formula  symmetry  case  functional  remark  formation energy [eV]
palladinite (palladium oxide)  -  neutral H interstitial, supercell of 32 atoms, under oxygen-rich conditions  MACE-MPA-0 (machine-learned potential)  -  0.13
AgGaGeSe₄  I4̄  neutral Ag vacancy, 56-atom supercell, elemental reference states  r²SCAN  -  1.26
MgY₃Ir₂RhZn₂  Amm2  neutral Zn-on-Rh antisite, 36-atom supercell, elemental reference states  r²SCAN  -  1.31
Nb₃Mo₅  Im3̄m  neutral Nb vacancy, supercell of 32 atoms, under niobium-rich conditions  HSE  doubtful: it includes the strain energy of another functional's geometry  5.37
Sr₂ZnNSb  P2₁/m  neutral Sr-on-Zn antisite, 30-atom supercell, elemental reference states  r²SCAN  -  1.44
Cd₃S₂Te  P3m1  neutral S vacancy (site 1 of 2), 24-atom supercell, elemental reference states  HSE  doubtful: it includes the strain energy of another functional's geometry  2.99
NbW₄CrN₆  P6̄m2  neutral W vacancy (site 2 of 2), 48-atom supercell, elemental reference states  r²SCAN  not the ground state; doubtful: it includes the strain energy of another functional's geometry  -1.41
In₃AlP₂As₂  C2  neutral In interstitial, 32-atom supercell, elemental reference states  GGA-PBEsol  doubtful  3.26
Zr₂PtPdAl₂  P6̄m2  neutral Zr vacancy, 36-atom supercell, elemental reference states  GGA-PBEsol  -  2.08
ordered HfS₀.₂₅Se₁.₇₅  Pm  neutral Hf interstitial, 24-atom supercell, elemental reference states  HSE06+D3(BJ)  doubtful: it includes the strain energy of another functional's geometry  -0.92
ThOs₂  Fd3̄m  neutral Os vacancy, supercell of 24 atoms, under osmium-rich conditions  SCAN  doubtful: it includes the strain energy of another functional's geometry  2.12
ordered In₀.₄Ga₀.₆N  Imm2  neutral Ga vacancy (site 2 of 2), 30-atom supercell, elemental reference states  LDA  doubtful: it includes the strain energy of another functional's geometry  8.19
Zn₂SnSi₂O₈  C2/m  neutral H interstitial, 26-atom supercell, elemental reference states  r²SCAN  -  1.17
β-platinum dioxide  -  neutral Pt vacancy, supercell of 24 atoms, under oxygen-rich conditions  r²SCAN  -  2.65
Cu₇GaAl₄  P1̄  neutral Cu vacancy (next to 5 Al, 6 Cu and 1 Ga), 24-atom supercell, elemental reference states  TM  doubtful: it includes the strain energy of another functional's geometry  1.17
Sc₃Ni₇B₂  C2/m  neutral N interstitial, 36-atom supercell, elemental reference states  GGA-PBEsol  -  -0.21